Ti2AlC [P63/mmc], nickel incorporated on the titanium sublattice (Ni_Ti) | r2SCAN | Bader charge on Ni 0.01 e | atomic magnetic moment of nickel 0 μB | trace of the relaxation volume tensor -6.5 Å³ | closest Ni-C contact 2.08 Å
amorphous Ga-Zn oxide (Ga:Zn = 1:2), O atom (bonded to 4 Zn; 3.32 Å from the defect) at an O vacancy with one H 2.8 Å away (charge -1; as H on metal; the missing O was bonded to 3 Ga; the metals nearest to the vacant site are Ga at 1.5 Å, Ga at 1.6 Å, Ga at 2.5 Å, Zn at 3.3 Å and Zn at 3.7 Å) | r2SCAN (remark: such values missed their lab check; a learned potential made the glass; metals trap two of the electrons, and in HSE06 such forms are almost never as stable as charge +1) | ¹⁷O quadrupolar coupling constant C_Q -1.50 MHz | electric-field-gradient (EFG) asymmetry η 0.81
SiH2OH(a) → SiHOH(a) + H(a) on the Ru(10-11) facet | optB88-vdW//rev-vdW-DF2 (remark: the same calculation in rev-vdW-DF2 missed its lab check) | activation energy from the adsorbed reactant 0.01 eV
O vacancy complexed with NH near the m-HfO2(001)/a-SiO2 heterointerface, depth in a-SiO2 = 2.0 Å, relative to interface 1 | HSE06 (remark: one site in one model; a nearby site is lower; a lower state of another sort isn't counted; not checked against measurements) | binding energy (positive if bound) relative to a free NH radical, charge 0 before and after 6.41 eV | binding energy (positive if bound) relative to a free NH radical (Fermi level at the CBM of monoclinic HfO2) 6.41 eV
HF + SiF(OH)(GeH3)2 → SiF2(OH)(GeH3) + GeH4 (in water), 1 molar in pure water, molecules treated as undissociated, explicit solvent omitted | ωB97M-V/C-PCM//B3LYP-D4 (remark: checked against only a few measurements) | reaction Gibbs energy ΔrG at 25 °C -143.5 kJ mol⁻¹
diamond cubic silicon [Fd-3m], fluorine-antimony pair (F_i–Sb_Si), net spin moment: 0 μB for charge +2, 1 μB for charge +1 | DD-r²SCAN (remark: one charge is never the lowest (negative U); the pair isn't bound at some charges) | (1+/2+) thermodynamic transition level above the valence band edge 0.72 eV | (1+/2+) thermodynamic transition level below the conduction band edge 0.42 eV
gaseous BH2(NiPr2), name: (diisopropylamino)borane | B2GP-PLYP-D3(BJ)//ωB97X-D3(BJ) | vertical ionization energy 9.11 eV
CaAu2 [Imma], (110) single crystal, transport along [1-11], fully diffuse surface scattering (p = 0) | r²SCAN + a Boltzmann size-effect model (remark: not checked against measurements; its bulk resistivity comes from a calculation that missed its lab check) | 295 K resistivity of a square nanowire, 5 nm × 5 nm cross-section 51.4 μΩ·cm | 295 K resistivity of a square nanowire, 10 nm × 10 nm cross-section 32.3 μΩ·cm | 295 K resistivity of a square nanowire, 20 nm × 20 nm cross-section 22.7 μΩ·cm
bare Pd(100) following chlorine adsorption, 6.6 × 10¹⁴ cm⁻² Cl added, removal of one surface atom as Pd(g), 1.21 nm² surface cell | rev-vdW-DF2//r²SCAN+rVV10 (remark: not checked against measurements; an upper bound; its electronic state is in doubt; r2SCAN+rVV10's magnetism here may be an artefact) | energy cost of removal at the easiest site found, with any ligands abstracted from the surface 4.15 eV
Ge(110) with one F on each top Ge atom, etch step (*Ge)GeF3 + F(g) → *Ge• + GeF4(g) (F• breaking the last Ge-Ge back bond; once the site has reacted with 2 F2), 1.36 nm² surface cell | rev-vdW-DF2//r²SCAN+rVV10 (remark: r2SCAN+rVV10 missed its lab check on barriers; no saddle was found; other bonds change too; semilocal DFT tends to lower or remove radicals' barriers) | largest cumulative energy rise from any state to a later one on the reaction and desorption pathway 0.36 eV
the aqueous cleavage of the Si-Si bond of Si(OH)3-Si(GeH3)3 (a cluster model of SiGe) by OH⁻, 3 further explicit waters, etchant at 1 mol/L, associative path | ωB97M-V/SMD//B3LYP-D4 (remark: this method missed its lab check) | electronic energy ΔE of the prereaction complex referenced to the free reactants -101.7 kJ mol⁻¹ | electronic energy of the first transition state (Si–O bond formation with hydrogen transfer) with respect to the isolated reactants -47.9 kJ mol⁻¹ | electronic energy of intermediate 1 (adduct) referenced to the infinitely separated reactants -81.2 kJ mol⁻¹ | electronic energy of transition state 2, where the silicon–silicon bond breaks, relative to infinitely separated reactants -82.8 kJ mol⁻¹ | electronic energy of IM2 (bond cleaved, new group attached to the centre) with respect to the isolated reactants -132.0 kJ mol⁻¹ | ΔEel of the H-transfer transition state TS3 vs. separated reactants -94.4 kJ mol⁻¹
bixbyite In2O3 [Ia-3], interstitial C, charge +4, no free-carrier scattering, 1e20 defects/cm³ | PBEsol (partly with r²SCAN force constants) + T-matrix and Boltzmann transport (remark: the same calculation in r2SCAN missed its lab check on dopants that give free carriers; the defect's scattering is probably a little low) | avg. phonon-defect relaxation rate 1/τ_def (f = 0.5 THz) 0.42 ns⁻¹ | avg. phonon-defect relaxation rate 1/τ_def (f = 1 THz) 8.1 ns⁻¹ | avg. phonon-defect relaxation rate 1/τ_def (f = 1.5 THz) 59 ns⁻¹ | avg. phonon-defect relaxation rate 1/τ_def (f = 2 THz) 170 ns⁻¹ | avg. phonon-defect relaxation rate 1/τ_def (f = 3 THz) 160 ns⁻¹ | avg. phonon-defect relaxation rate 1/τ_def (f = 4 THz) 150 ns⁻¹
rutile SnO2 [P42/mnm], Cu on Sn's site, charge 0, spin 3/2, about C2v symmetry, nucleus: Cu with 6 O at 1.92 to 2.08 Å, part of the defect and with the most spin | HSE06 (remark: transition-metal guests' couplings missed their lab check; the ground state is unsure; the orbital term is left out, and may be large) | dipolar ⁶³Cu hyperfine coupling A_dip (A∥ = A_iso + 2A_dip) -12.7 MHz
Sn on Ga's site with added F near the interface of amorphous Al2O3 on amorphous InGaZnO4, 0.6 Å into the amorphous InGaZnO4 from interface 1 | r2SCAN (remark: one site in one model; the passivant doesn't stay bonded at the defect; its depth differs with its charge; not checked against measurements) | binding energy of F relative to a free F atom (positive if bound), Fermi level at the VBM of amorphous InGaZnO4 2.80 eV | binding energy of F relative to a free F atom (positive if bound), Fermi level at midgap of amorphous InGaZnO4 3.55 eV | energy required to remove the F atom to a free atom, with the Fermi level at the CBM of amorphous InGaZnO4 4.31 eV
beta-silicon nitride [P63/m], cadmium incorporated on the silicon sublattice (Cd_Si), charge -1, spin 1/2, about Cs symmetry, nucleus: N with 2 Si at 1.73 Å and 1 Cd at 2.14 Å, with the most spin | DD-PBE0 on HSE06 geometries | isotropic ¹⁴N hfcc 25.9 MHz | ¹⁴N anisotropic hyperfine constant b (A∥ = a + 2b) 36.5 MHz | e²Qq/h (¹⁴N) 4.83 MHz | net spin within the atom's Voronoi cell 0.752 electrons
bare (010) surface of NiSi (space group Pnma, b < a and b < c), N atom (in C8H24N4Ta; bonded to 2 C and Ta, and to Ni of the surface) of reacted Ta(NMe2)5 (split into C8H24N4Ta (on Ni and Si) and C2H6N (on Ni and Si)), 0.44 nm⁻² coverage | RPBE ΔSCF on r²SCAN+rVV10 geometries (remark: not checked against measurements; the thin slab distorts; the surface is metastable, as it has a lower form; other products may be lower) | core-level N 1s binding-energy shift (relative to N bonded to 2 C and Ta in gaseous Ta(NMe2)5, a mean over 5 such atoms, after adding the adsorbate-free surface's work function) 0.97 eV